Calculated properties

Cs5AtCl4 in I4/m by r2SCAN+rVV10 → E(VB) − E(VB−1) 0.25 eV
ScFeCoB2 in I-4m2 by DFT-r2SCAN → average volume of scandium atoms by Bader partitioning 9.3 Å3, average volume of iron atoms by Bader partitioning 10.6 Å3, average volume of cobalt atoms by Bader partitioning 11.3 Å3, average volume of boron atoms by Bader partitioning 10.2 Å3